{"compound": "(101) surface of low cristobalite (SiO₂) carrying 2.4 Me3SiO and 2.4 OH groups per nm²", "system": "band of the antisymmetric deformation of CH3 bonded to Si (10 modes per cell) at the reacting site after the step O-H* + SiMe3(NMe2) → O-SiMe3* + HNMe2, 1.6 nm² per periodic cell", "method": "DFT-PBEsol", "remark": "not checked against measurements; one of several forms of this termination; the product may have lower forms", "IR band intensity per simulation cell (electric field along the surface normal) [km/mol]": 9.1}